the reaction (CH3)3CNH2* → CH3C(CH2)(CH3)NH2* + H* on Ir(111) precovered with 7.8 NH per nm² (1.03 nm² cell) was studied in harmonic transition-state theory on optB88-vdW//rev-vdW-DF2 (remark: the same calculation in rev-vdW-DF2 missed its lab check on clean surfaces' barriers; the layer has a lower arrangement that the search missed; the barrier may be too high, as the path starts above the reactants' lowest state; the layer rearranges into a higher form than its reference, and a lower one may exist; may be too fast, as any rise to the separated fragments isn't counted), where its log10 of the forward rate constant in s⁻¹ at 200 °C equals -5.1, its log10 of the forward rate constant in s⁻¹ at 300 °C equals -2.1, its log10 of the forward rate constant in s⁻¹ at 400 °C equals 0.0 and its log10 of the unblocked reaction probability per gas-surface encounter at 300 °C (no blocking by the layer) equals -12.6.

Within PBEsol, the band of the O-H stretch of OH bonded to Ga (one mode per cell) at the reacting site before the step O-AlCl2* + H2O → O-AlCl(OH)* + HCl (earlier: AlCl3 monomer binds at O-H and loses Cl as HCl) on amorphous InGaZnO4 surface model (OH coverage = 6.9 nm⁻²) (1.2 nm² cell) (remark: such values missed their lab check in r2SCAN+rVV10; one small patch, and a learned potential made the glass) is found to have an ω_harm of 3703 1/cm.

Within LAK on r²SCAN geometries, an O atom (bonded to 4 In; 3.94 Å from the defect) at an O vacancy holding one H (charge -1; as H on metal; the missing O was bonded to 2 In and 2 Zn; nearest metals Zn at 1.8 Å, In at 1.9 Å, In at 1.9 Å, Zn at 2.5 Å and Zn at 3.1 Å) in In-Ga-Zn oxide (amorphous, 5:1:6 metal atomic ratio) (remark: such values missed their lab check; a learned potential made the glass; the structure isn't a minimum in HSE06; metals trap two of the electrons, and in HSE06 such forms are almost never as stable as charge +1; the sign means little, as η is near 1) is found to have a ¹⁷O quadrupole coupling C_Q (eQV_zz/h) of 1.20 MHz.

Within r2SCAN, the B–Cl complex (B_C–Cl_C) in 4H-silicon carbide (4H polytype, charge -2, C1 symmetry, atom: the defect's B, with 4 Si as neighbours) is found to have a largest principal self-force constant with all other atoms frozen of 31.1 eV/Å², a self-force constant along the middle principal axis with the rest of the lattice frozen of 27.0 eV/Å² and an on-site force constant along the softest direction (all other atoms fixed) of 23.9 eV/Å².

Within r²SCAN+rVV10 with HSE06 band edges, an interstitial Pt atom in orthorhombic antimony selenide (remark: a lower state may be missing) is found to have a ZPL for capture of a valence-band hole (initial charge state +1) of 0.75 eV.

an extra C atom in amorphous Ru80P20 (in one cell, at the highest saddle of the easiest endless path, with nearby atoms Ru 1.87, Ru 1.91, Ru 2.09, Ru 2.16, Ru 2.26, Ru 2.36 Å away) was studied in r2SCAN (remark: a learned potential made the glass), where its ν_imag of C, frozen host, lowest of three modes equals 198 1/cm, its partial-Hessian vibrational frequency (only the C atom displaced, middle of three modes) equals 400 1/cm and its highest of the three C vibrational frequencies with host atoms fixed equals 877 1/cm.

Within TASK on r²SCAN+rVV10 geometries, Zn_In-substituted γ-InSe (R3m) at an Zn fraction of 6.25% on the In site, 1.1×10²¹ cm⁻³ (bulk layered crystal, periodic array of neutral dopants, site beside 3 Se and 1 In (in its layer's lower half, along z), at the undoped r2SCAN+rVV10 lattice, site symmetry 3m, no spin-orbit coupling) (remark: not checked against measurements; another form is close in energy, and other methods may prefer it) is found to have a depth of the Fermi level below the VBM (pristine host, same hole density, compensating jellium) of 0.481 eV.

Within HSE06 on r²SCAN geometries, an O atom (bonded to 3 Ga at 1.80 to 2.25 Å) in Ga-Zn-O in the amorphous phase (Ga:Zn at. ratio 5:1) (defect-free, quenched sample 6) (remark: such values missed their lab check; a learned potential made the glass) is found to have a ¹⁷O quadrupole coupling C_Q (eQV_zz/h) of 5.17 MHz.

Within HSE06 on r²SCAN geometries, Ga-site Co at a full basal ⟨a⟩ screw dislocation in hexagonal gallium nitride (GaN) (P6_3mc) (Burgers vector 1/3⟨11-20⟩, line along ⟨11-20⟩, core structure: shuffle set, in the middle of a six-membered ring, one defect per 12.7 Å of line) (remark: the same calculation in r2SCAN missed its lab check in Si) is found to have a binding energy to the dislocation (positive = attractive) at a Fermi level 0.16 eV above the VBM of 1.01 eV and a binding energy to the dislocation (positive = attractive) at a Fermi level 2.98 eV above the VBM of 0.67 eV.

The ligand transfer F* + AlCl(CH3)2 → CH3* + AlFCl(CH3), which hands CH3 to a top Al atom (originally bonded to 6 F; already with 1 CH3 in place of as many F) on α-AlF3(01-12) at the hexacoordinated surface site (1.92 nm² cell) was studied in r²SCAN+rVV10 (remark: not checked against measurements), where its adsorption energy E_ads prior to reaction, with negative values for exothermic adsorption equals -2.18 eV, its reaction energy from the separated reactants to the adsorbed products, before desorption equals -0.53 eV and its reaction energy from the separated reactants to the separated products, in the surface's lowest form found equals 1.18 eV.

An O atom (bonded to 2 In and 2 Ga; 3.54 Å from the defect) at two interstitial H from a split H2 (charge 0; as one H on metal and a hydroxyl; the metals nearest to either H are In at 1.8 Å, Ga at 2.6 Å, In at 2.7 Å, In at 2.7 Å and In at 2.8 Å) in In-Ga-O in the amorphous phase (In:Ga at. ratio 2:1) was studied in r2SCAN (remark: not checked against measurements; a learned potential made the glass; with the core hole its sign may differ), where its initial-state O 1s core-level binding energy shift relative to the O average in the defect-free film equals 0.25 eV and its initial-state O 1s core-level shift (CLS) from the same atom's binding energy in the pristine structure equals -0.03 eV.

Within r²SCAN ΔSCF, La on Al's site next to Si on Al's site in α-Al2O3 (R-3c) (charge +1, atom: Si with 6 O at 1.81 to 1.84 Å, part of the defect) (remark: such values missed their lab check; the frozen core may make Si's shifts 10 to 20% too large) is found to have a Si 2p binding energy minus that of silicon substituting for aluminum in charge state +1 of -0.27 eV, an initial-state term of ΔE_B(Si 2p) (reference: Si on the Al site, defect charge +1) of -0.24 eV and a final-state screening term in ΔE_B(Si 2p) relative to Si_Al(q = +1) of -0.03 eV.

the dissociation of adsorbed HCHO into adsorbed CH2 and O on Cl-precovered Mo(110) (8.9 Cl atoms per nm²) (1.12 nm² cell) was studied in harmonic transition-state theory on r²SCAN+rVV10//rev-vdW-DF2 (remark: the same calculation in rev-vdW-DF2 missed its lab check on clean surfaces' barriers; the layer rearranges into a higher form than its reference, and a lower one may exist), where its log10 of the forward rate constant in s⁻¹ at 200 °C equals 7.2, its log10 of the forward rate constant in s⁻¹ at 300 °C equals 8.2, its log10 of the forward rate constant in s⁻¹ at 400 °C equals 9.0 and its log10 of the reverse rate constant in s⁻¹ at 300 °C, per site at unit coverages equals -7.0.

Within HSE06-D3(BJ)//r²SCAN+rVV10, the etch step (*N)2ZrF2 + HF(g) → (*N)ZrF3 + *NH (HF breaking the Zr-N back bond; once the site has reacted with 1 HF; Zr in place of the reacting Si atom; the site also has a dative bond to *NH; the site also has a dative bond to *NH2) on β-Si3N4(0001) surface with 6.0 NH2 groups and 6.0 NH groups per nm² (1.50 nm² cell) (remark: the saddle covers only a later part of the step; the saddle may be that of another motion) is found to have a calculated HOMO–LUMO gap of the thin slab at the transition state, including surface states of 4.64 eV.

amorphous Ga-Zn-O (Ga:Zn = 1:1) containing one interstitial N2 molecule (at a site beside a void where it rests at charge 0 as an N2 molecule, with N bonded to Zn at 2.42 Å, and N bonded to no metal, Fermi level at the conduction band minimum, against N2 gas) was studied in DD-PBE0 (remark: a learned potential made the glass; not checked against measurements; without dispersion; one site in one model), where its defect formation energy E^f[X^q] for q = 0 equals 0.91 eV.

Within r²SCAN ΔSCF, Cu on Ga's site next to N on As's site in zinc-blende GaAs (F-43m) (charge -2, atom: N with 3 Ga at 1.99 Å and 1 Cu at 2.10 Å, part of the defect) (remark: such values missed their lab check; one k-point can split like atoms by about 0.3 eV) is found to have a N 1s binding energy minus that of nitrogen substituting for arsenic in charge state 0 of -0.91 eV, an initial-state term of ΔE_B(N 1s) (reference: N on the As site, defect charge 0) of -1.03 eV and a final-state screening term in ΔE_B(N 1s) relative to N_As(q = 0) of 0.12 eV.